Task: estimate the GGA-PBE result for a neutral P vacancy (site 4 of 5) in Ga4AlP5 (Cm) (30-atom cell).
Answer: mean outward shift of the defect site's first shell of neighbours -0.151 Å and largest shift of a host atom 0.431 Å

Q: What does GGA-PBEsol give for the neutral V_Bi defect in rhombohedral In2SbBi (R3m) (biaxial ε∥ = +0.8% in (0001) ({111} in cubic indices), 28 atoms/cell)?
A: The mean outward shift of the defect site's first shell of neighbours is -0.354 Å and the largest shift of a host atom is 0.685 Å.

Q: What does GGA-PBEsol give for the neutral V_Se defect (site 2 of 4) in monoclinic Pb2SnSe3 (P2/m) (24-atom host supercell)?
A: The mean outward shift of the defect site's first shell of neighbours is -0.099 Å and the largest shift of a host atom is 0.244 Å.

Task: estimate the GGA-PBE result for the neutral V_Si defect in hexagonal ordered Sn0.5Si0.5C (P63mc) (32-atom host supercell) (remark: doubtful: the cell, or its vacuum, may be too small for this result).
Answer: mean outward shift of the defect site's first shell of neighbours 0.237 Å and largest shift of a host atom 1.034 Å

Q: What does GGA-PBE give for the neutral As_P defect (site 1 of 2) in monoclinic ordered InP0.4As0.6 (Cm) (30-atom host supercell)?
A: The mean outward shift of the defect site's first shell of neighbours is 0.066 Å and the largest shift of a host atom is 0.067 Å.

Task: estimate the r²SCAN result for the neutral V_Pt defect in L12 Pt3Cd (32-atom host supercell).
Answer: mean outward shift of the defect site's first shell of neighbours -0.044 Å and largest shift of a host atom 0.158 Å

Q: What does GGA-PBEsol give for the neutral Al_As defect (next to 2 Al and 2 Ga) in tetragonal Ga2Al2PAs3 (P-4m2) ((001) biaxial strain ε = +0.5% (indexed on the ordered crystal's axes), 32 atoms per cell)?
A: The mean outward shift of the defect site's first shell of neighbours is 0.080 Å and the largest shift of a host atom is 0.102 Å.

Task: estimate the GGA-PBEsol result for a neutral Al-on-Si antisite in CuAl2SiN4 (P-6m2) (32-atom cell).
Answer: mean outward shift of the defect site's first shell of neighbours 0.091 Å and largest shift of a host atom 0.109 Å